DFT results

Sb_S in free-standing monolayer 1T-PtS2 / rev-vdW-DF2 (remark: not checked against measurements) / formation energy in the 0 charge state from solid Sb and α-S: 1.24 eV
two adjacent substitutional O atoms on Se sites within the same Se layer of suspended single-layer 2H-MoSe2 / rev-vdW-DF2 (remark: a lower bound, as the guest's own compounds aren't counted; not checked against measurements) / formation energy of the neutral defect under Mo-rich conditions, with μ_O referenced to O2 gas: -5.07 eV / formation energy of the neutral defect under Se-rich conditions, with μ_O referenced to O2 gas: -3.22 eV
Ta on S's site in free-standing monolayer 2H-MoS2 / HSE06 (remark: not checked against measurements) / formation energy in the neutral charge state (chemical potentials from bcc Ta and α-S): 4.77 eV
Si_Sn point defect in unsupported puckered 2D SnS / r²SCAN+rVV10 (remark: the same atoms are lower as another defect; not checked against measurements) / formation energy when neutral (from diamond-structure Si and α-Sn): 0.88 eV
W-substitutional P in freestanding ML 2H-WSe2 / r²SCAN+rVV10 (remark: not checked against measurements) / formation energy when neutral (from black P and bcc W): 4.27 eV
Pb_Sn in free-standing monolayer 1T-SnSe2 / r²SCAN+rVV10 (remark: a lower bound, as the guest's own compounds aren't counted; not checked against measurements) / formation energy at q = 0 under tin-rich conditions with face-centered cubic lead as the Pb source: 1.08 eV / formation energy at q = 0 under selenium-rich conditions with face-centered cubic lead as the Pb source: -0.03 eV